Within r2SCAN+rVV10, Na2ReBr6 (space group R-3) is found to have a volume of 28.3 Å³/atom.
BaSrOTe (space group P4/nmm) was studied in DFT-HSE06, where its calculated band gap equals 2.45 eV.
TlRa2TaO6 (space group Fm-3m) was studied in HSE06 under pressure (with r2SCAN's cells and pressures), where its HSE06 gap's slope with the logarithm of the volume equals -10.13 eV and its least direct HSE06 gap's slope with the logarithm of the volume equals -12.97 eV.
Within DFT-r2SCAN, Ni2BH (space group I4/mcm) is found to have a volume of 7.0 Å³/atom.